- InAlSc2N4 [Cmmm, #65]: hybrid DFT (HSE06) (remark: doubtful: it includes the strain energy of another functional's geometry) ΔH_mix relative to Sc3InN4 (Cmmm) and Al3InN4 (Cmmm) 47.84 meV atom⁻¹